DFT results

HSE06 hybrid DFT gives VLi3O4 in P2/c (constrained to the Li3NbO4 lattice) an average distance from each atom to its closest neighbor of 1.876 Å and a mean distance between the vanadium site and the 6 closest atoms of 1.934 Å. r2SCAN meta-GGA gives AgPdLa2O6 in R-3 (constrained to the La2PdCuO6 lattice) an average distance from each atom to its closest neighbor of 2.055 Å and a mean distance between the silver site and the 6 closest atoms of 2.091 Å. r2SCAN meta-GGA predicts that Si6CSn4Ge in P1 (-1.5% biaxial strain in the (010) plane, other dimensions held) has an average distance from each atom to its closest neighbor of 2.258 Å, a shortest Sn–neighbor distance in the first coordination shell of 2.504 Å and a distance from tin to the furthest atom in its first coordination sphere of 2.629 Å. r2SCAN meta-GGA gives FeRhCaAsP in Imm2 (sheared by +1.5% between the [010] and [001] axes) an average distance from each atom to its closest neighbor of 2.450 Å, a shortest As–neighbor distance in the first coordination shell of 2.387 Å and a distance from arsenic to the furthest atom in its first coordination sphere of 2.997 Å. GGA-PBEsol gives InFeGaF6 in C2 (spins up-up-down-down) an average distance from each atom to its closest neighbor of 2.018 Å. GGA-PBEsol predicts that Ni3CoTi4 in Fmm2 (constrained to the Mn4CoNi3 lattice) has an average distance from each atom to its closest neighbor of 2.385 Å and a mean distance between the titanium site and the 12 closest atoms of 2.487 Å. r2SCAN meta-GGA predicts that Pd4PtFeMn4 in P4mm (constrained to the Mn4FePtNi4 lattice) has an average distance from each atom to its closest neighbor of 2.513 Å and a d_avg (Pd site to first-shell neighbours) of 2.691 Å. r²SCAN+D3(BJ) predicts that NiZrAs in Cmcm (+1.6% (001) biaxial strain, out-of-plane dimension fixed) has an average distance from each atom to its closest neighbor of 2.422 Å, a shortest As–neighbor distance in the first coordination shell of 2.241 Å and a distance from arsenic to the furthest atom in its first coordination sphere of 2.241 Å. HSE06 hybrid DFT predicts that Bi3Ba4LiO12 in Im-3m (constrained to the LiBa4Ta3O12 lattice) has an average distance from each atom to its closest neighbor of 2.194 Å and a mean distance between the bismuth site and the 6 closest atoms of 2.029 Å. GGA-PBEsol gives Cu7Ti3 in C2/m (constrained to the Ti3Al7 lattice) an average distance from each atom to its closest neighbor of 2.712 Å and a mean distance between the copper site and the 12 closest atoms of 2.805 Å. GGA-PBEsol gives TiC in P-6m2 (on the lattice of WC) an average distance from each atom to its closest neighbor of 2.191 Å and a mean distance between the titanium site and the 6 closest atoms of 2.191 Å. r2SCAN meta-GGA gives Pd5Sn in C2/m (on the lattice of Au5Sn) an average distance from each atom to its closest neighbor of 2.930 Å and a mean distance between the palladium site and the 12 closest atoms of 2.967 Å. HSE06 hybrid DFT predicts that Al4InN2P3 in R3m (+2% (0001) biaxial strain, out-of-plane dimension fixed) has an average distance from each atom to its closest neighbor of 2.129 Å, a shortest P–neighbor distance in the first coordination shell of 2.320 Å and a distance from phosphorus to the furthest atom in its first coordination sphere of 2.554 Å. r2SCAN meta-GGA gives Sn2Ge2SeTe3 in Cm (+4.5% shear strain between [010] and [001]) an average distance from each atom to its closest neighbor of 2.775 Å, a shortest Sn–neighbor distance in the first coordination shell of 2.816 Å and a distance from tin to the furthest atom in its first coordination sphere of 3.410 Å. HSE06 hybrid DFT predicts that AlGa4As3Sb2 in Imm2 (+1.5% (100) biaxial strain, out-of-plane dimension fixed) has an average distance from each atom to its closest neighbor of 2.548 Å, a shortest Sb–neighbor distance in the first coordination shell of 2.631 Å and a distance from antimony to the furthest atom in its first coordination sphere of 2.645 Å. r2SCAN meta-GGA gives Zn2Ga3Y3N2 in R-3m (constrained to the Y3Sc3Zn2N2 lattice) an average distance from each atom to its closest neighbor of 2.235 Å and a mean distance between the gallium site and the 2 closest atoms of 2.533 Å.